formula	case	functional	remark	result
(OH + H)/Ge(100)-(2×1) with one pair on every dimer and all pairs oriented alike along the row	band of the antisymmetric C-H stretch of CH3 bonded to Si (6 modes per cell) at the reacting site after the step O-H* + SiMe3(NMe2) → O-SiMe3* + HNMe2, 1.3 nm² per periodic cell	r2SCAN+rVV10	the product may have lower forms	min. harmonic freq. in the band 3084 cm⁻¹; ν̃_harm of the band's highest-wavenumber component 3100 cm⁻¹; harmonic infrared absorption frequency for surface-normal polarisation 3091 cm⁻¹; harmonic wavenumber ν̃ probed by an in-plane electric field 3099 cm⁻¹
a-SiO2 slab with 4.1 surface OH per nm²	reaction O-[C3H9Si]* + Ru(EtCp)(dmpd) → O-Ru(EtCp)* + [C3H9Si]dmpd (Ru(EtCp)(dmpd) = (2,4-dimethylpentadienyl)(ethylcyclopentadienyl)ruthenium) at a full inhibitor layer of (dimethylamino)trimethylsilane (bound by SiMe3(NMe2) + H* → SiC3H9* + C2H7N; 2.8 per nm²), less one molecule per cell,, in-plane cell area 1.45 nm²	HSE06-D3(BJ)//r2SCAN+rVV10	not checked against measurements; one patch of a glass that a learned potential made; the separated products may be too high; the slab has a lower form	overall reaction energy, separated reactants to separated products 2.97 eV
amorphous Ga-Zn-O with Ga:Zn = 2:1	O atom (bonded to 2 Ga and 1 Zn; 2.89 Å from the defect) at an O vacancy (charge 0; the missing O was bonded to 2 Ga and 1 Zn; nearest metals Ga at 1.5 Å, Ga at 1.7 Å, Zn at 2.2 Å, Ga at 3.2 Å and Ga at 3.3 Å)	HSE06 on r2SCAN geometries	such values missed their lab check; a learned potential made the glass	¹⁷O quadrupole coupling constant (C_Q) 5.55 MHz
Si(100)-2×1:H, with a single H on every dimer atom	HfCl4 adsorbed on a full inhibitor layer of butylphosphonic acid (bound by BuPO3H2 + H* → PC4H10O3* + H2; 5.1 per nm²), in-plane cell area 1.18 nm²	r2SCAN+rVV10	-	minimum Hf(molecule)–H(inhibitor) distance 3.24 Å; elevation of the precursor's Hf above the highest non-hydrogen atom of the undisturbed layer 2.2 Å